| Formula | Space group | Method | Result |
|---|---|---|---|
| Mg2PdIn | P4/mmm | PET-OMat-S (machine-learned potential) | shear modulus (VRH average) 16.92 GPa; E_Hill 46.55 GPa; Hill-averaged Poisson ratio 0.375; longitudinal wave speed c_L in a polycrystal 3.788 km/s; shear sound speed (polycrystalline) 1.692 km/s; Debye temperature from elastic wave velocities 213.1 K |
| BaCa2Zn3O3S3 | R3 | MACE-MPA-0 (machine-learned potential) | shear modulus (VRH average) 29.14 GPa; E_Hill 75.42 GPa; highest phonon frequency at q = 0 for the cell used in the calculation 487.8 cm^-1; ΔH_mix relative to BaZnOS (P3m1) and CaZnOS (P3m1) 0.181 meV per atom; Hill-averaged Poisson ratio 0.294; longitudinal wave speed c_L in a polycrystal 4.961 km/s |
| Nb4GaC2P | P-6m2 | PET-MAD-S 1.6 (machine-learned potential) | shear modulus (VRH average) 107.7 GPa; E_Hill 271.6 GPa; elastic constant C11 307.2 GPa; elastic constant C12 114.4 GPa; elastic constant C13 139.8 GPa; elastic constant C33 299.4 GPa |
| Pt5Al3 | Cmmm | PET-OMat-S (machine-learned potential) | shear modulus (VRH average) 79.80 GPa; E_Hill 211.0 GPa; Hill-averaged Poisson ratio 0.322; longitudinal wave speed c_L in a polycrystal 4.534 km/s; shear sound speed (polycrystalline) 2.324 km/s; Debye temperature from elastic wave velocities 315.4 K |
| NaCaSeCl | R3m | DFT-PBEsol | shear modulus (VRH average) 15.75 GPa; E_Hill 39.89 GPa; elastic constant C11 59.04 GPa; elastic constant C12 20.33 GPa; elastic constant C13 16.45 GPa |
| Al3GaAsSb3 | Pmm2 | PET-MAD-S 1.6 (machine-learned potential) | shear modulus (VRH average) 30.28 GPa; E_Hill 75.89 GPa; highest phonon frequency at q = 0 for the cell used in the calculation 344.6 cm^-1; ΔH_mix relative to Ga4AsSb3 (Pmm2) and Al4AsSb3 (Pmm2) 12.18 meV per atom; Hill-averaged Poisson ratio 0.253; empirically estimated Vickers hardness 4.573 GPa |
| ZnAlAsSe | R3m | PET-OMat-S (machine-learned potential) | shear modulus (VRH average) 34.32 GPa; E_Hill 86.48 GPa; elastic constant C11 111.2 GPa; elastic constant C12 37.11 GPa; elastic constant C13 30.21 GPa; elastic constant C33 122.9 GPa |
| Ta3TiC2Sn2 | P3m1 | DFT-PBEsol | shear modulus (VRH average) 62.71 GPa; E_Hill 163.1 GPa; elastic constant C11 212.8 GPa; elastic constant C12 47.77 GPa; elastic constant C13 166.2 GPa; elastic constant C33 266.9 GPa |